Calculated properties

We ran DFT-PBEsol on a D03 Fe3Ga(110) slab (4.0-Å-thick slab) and found that its mean nearest-neighbour distance is 2.393 Å, its distance between the top and bottom atomic planes of the slab is 2.699 Å and its closest atom–atom distance is 2.359 Å.
We ran DFT-r2SCAN on a RhTaO4(110) slab (I4_1md) (7.1-Å-thick slab) and found that its mean nearest-neighbour distance is 1.922 Å, its distance between the top and bottom atomic planes of the slab is 6.657 Å and its closest atom–atom distance is 1.854 Å.
We ran DFT-PBEsol on a Ti8CN3(100) slab (Cmmm) (7.0-Å-thick slab) and found that its mean nearest-neighbour distance is 2.025 Å, its distance between the top and bottom atomic planes of the slab is 6.067 Å and its closest atom–atom distance is 1.980 Å.
When a Sc3AlN4(11-20) slab (R-3m) (4.7-Å-thick slab) is calculated with DFT-r2SCAN, the mean nearest-neighbour distance is 2.062 Å, the distance between the top and bottom atomic planes of the slab is 3.104 Å and the closest atom–atom distance is 1.891 Å.
We ran DFT-PBE on an IrCoGeSi(001) slab (P2_1) (4.8-Å-thick slab) and found that its mean nearest-neighbour distance is 2.320 Å, its distance between the top and bottom atomic planes of the slab is 3.894 Å and its closest atom–atom distance is 2.230 Å.
When a WTi3C4(11-20) slab (R-3m) (6.1-Å-thick slab) is calculated with DFT-PBEsol, the mean nearest-neighbour distance is 2.027 Å, the distance between the top and bottom atomic planes of the slab is 4.649 Å and the closest atom–atom distance is 1.996 Å.
When a TeSe5(100) slab (C2) (15.8-Å-thick slab) is calculated with DFT-PBEsol, the mean nearest-neighbour distance is 2.450 Å, the distance between the top and bottom atomic planes of the slab is 14.33 Å and the closest atom–atom distance is 2.325 Å.
When a δ-Pd2Al3(0001) slab (15.7-Å-thick slab) is calculated with DFT-PBE, the mean nearest-neighbour distance is 2.560 Å, the distance between the top and bottom atomic planes of the slab is 13.94 Å and the closest atom–atom distance is 2.507 Å.
We ran DFT-PBEsol on a Si3C2Ge(100) slab (I-4m2) (4.9-Å-thick slab) and found that its mean nearest-neighbour distance is 1.955 Å, its distance between the top and bottom atomic planes of the slab is 4.654 Å and its closest atom–atom distance is 1.826 Å.
When an anti-NiAs-type NbN(10-10) slab (7.7-Å-thick slab) is calculated with DFT-PBEsol, the mean nearest-neighbour distance is 2.138 Å, the distance between the top and bottom atomic planes of the slab is 6.406 Å and the closest atom–atom distance is 2.111 Å.
When the (10-10) surface of CrFeTe2 (P-3m1) (13.9 Å film) is calculated with DFT-PBEsol, the mean nearest-neighbour distance is 2.576 Å, the distance between the top and bottom atomic planes of the slab is 12.68 Å and the closest atom–atom distance is 2.511 Å.
When a TiSi(100) slab (Cmmm) (3.6-Å-thick slab) is calculated with DFT-PBEsol, the mean nearest-neighbour distance is 2.654 Å, the distance between the top and bottom atomic planes of the slab is 2.004 Å and the closest atom–atom distance is 2.654 Å.
When a film with its surfaces parallel to the (10-10) planes of ZrS (around 12 angstroms thick, outermost sulfur swapped out for nitrogen) is calculated with DFT-PBEsol, the mean nearest-neighbour distance is 2.468 Å, the z_max − z_min of the atomic positions is 9.545 Å and the distance from a substituted site to the nearest host atom in the film is 2.245 Å.
We ran DFT-PBE on an IrAl3(11-20) slab (P6_3/mmc) (10.7-Å-thick slab) and found that its mean nearest-neighbour distance is 2.508 Å, its distance between the top and bottom atomic planes of the slab is 8.894 Å and its closest atom–atom distance is 2.394 Å.
We ran DFT-PBEsol on a Sc3Ga2N5(001) slab (C2/m) (4.9-Å-thick slab) and found that its mean nearest-neighbour distance is 2.008 Å, its distance between the top and bottom atomic planes of the slab is 3.842 Å and its closest atom–atom distance is 1.914 Å.
We ran DFT-PBEsol on a tetragonal WSi2(001) slab (I4/mmm) (3.9-Å-thick slab) and found that its mean nearest-neighbour distance is 2.521 Å, its distance between the top and bottom atomic planes of the slab is 2.489 Å and its closest atom–atom distance is 2.488 Å.
We ran DFT-PBE on a ScAuGe(100) slab (P4/nmm) (4.8-Å-thick slab) and found that its mean nearest-neighbour distance is 2.695 Å, its distance between the top and bottom atomic planes of the slab is 3.356 Å and its closest atom–atom distance is 2.610 Å.
We ran DFT-PBEsol on the (100) surface of Ga2AlSbAs2 (Imm2) (8.3 Å film) and found that its mean nearest-neighbour distance is 2.486 Å, its distance between the top and bottom atomic planes of the slab is 6.829 Å and its closest atom–atom distance is 2.434 Å.
We ran DFT-PBEsol on the (0001) surface of trigonal Te (P3221) (9.9 Å film) and found that its mean nearest-neighbour distance is 2.799 Å, its distance between the top and bottom atomic planes of the slab is 7.232 Å and its closest atom–atom distance is 2.726 Å.
We ran DFT-PBEsol on a (100) film of TiGa3 (about 8 Å thick, with Al for the outermost Ga) and found that its mean nearest-neighbour distance is 2.661 Å, its z_max − z_min of the atomic positions is 5.806 Å and its distance from a substituted site to the nearest host atom in the film is 2.677 Å.
We ran DFT-PBEsol on a SnGeSeTe(11-20) slab (R3m) (6.3-Å-thick slab) and found that its mean nearest-neighbour distance is 2.637 Å, its distance between the top and bottom atomic planes of the slab is 4.195 Å and its closest atom–atom distance is 2.556 Å.
We ran DFT-PBE on a B1 BaSe(110) slab (18.9-Å-thick slab) and found that its mean nearest-neighbour distance is 3.249 Å, its distance between the top and bottom atomic planes of the slab is 16.36 Å and its closest atom–atom distance is 3.181 Å.
When a wurtzite MgO(10-10) slab (14.3-Å-thick slab) is calculated with DFT-r2SCAN, the mean nearest-neighbour distance is 1.936 Å, the distance between the top and bottom atomic planes of the slab is 12.20 Å and the closest atom–atom distance is 1.879 Å.
When a L12 PdNi3(111) slab (Pm-3m) (8.4-Å-thick slab) is calculated with DFT-PBE, the mean nearest-neighbour distance is 2.525 Å, the distance between the top and bottom atomic planes of the slab is 6.440 Å and the closest atom–atom distance is 2.509 Å.